[PET-MAD-S 1.6+D3(BJ) (machine-learned potential)] ordered Hf0.75Zr0.25O2 (P-4m2, #115), (100)-plane biaxial strain: -0.75%: energy difference ΔE with respect to the unstrained lattice = 1.193 meV/atom, mean in-plane stress σ∥ (positive = tensile) = -2.406 GPa
[DFT (PBEsol)] Rh2ZrSc (P4/mmm, #123): N(E) within ~0.2 eV of EF = 0.762 states/eV per atom, free-carrier plasma energy averaged over all directions = 5.537 eV, in-plane Drude plasma frequency = 5.336 eV, unscreened plasma frequency along c = 5.919 eV, orientation-averaged ρλ product = 8.768 10⁻¹⁶ Ω m², product of resistivity and electron mean free path in the ab plane = 9.123 10⁻¹⁶ Ω m²
[PBEsol+D3(BJ)] CsRb2P (Fm-3m): atomic volume = 33 Å³/atom
[DFT (PBEsol)] SnIn2Ag2Sb (P-4m2, #115): atomic volume = 24 Å³/atom
[DFT (PBEsol)] CdPtSn (F-43m) (remark: without LO-TO splitting): top zone-centre optical mode = 143 cm-1
[LAK] W2InGaO8 (Imm2), at 3 GPa: N(E) within ~0.4 eV of EF = 0.439 states/eV per atom
[r2SCAN meta-GGA] Hf2MoPd (P4/mmm): N(E) within ~0.2 eV of EF = 0.619 states/eV per atom, average band velocity magnitude at EF = 4.416 10⁵ m/s
[DFT (PBEsol)] Ag2CsRbTe2 (C2/m, #12): computed electronic band gap = 0.5 eV
[HSE06 hybrid DFT] ZnHg3SeTe3 (Pmm2, #25): atomic volume = 32 Å³/atom
[PET-OMat-S (machine-learned potential)] Al6RuNiRh4 (I4/mmm, #139): lowest zone-center optical phonon frequency (negative if imaginary) = 114.6 cm-1
[r2SCAN meta-GGA] Cd2AlNO2 (Cmc21) (remark: doubtful): average high-frequency dielectric constant = 4.867, long-wavelength refractive index n∞ averaged over polarisation directions = 2.206
[SevenNet-0+D3(BJ) (machine-learned potential)] BiSeCl (bismuth selenochloride) (P21/m, #11): E_f = -0.8 eV per atom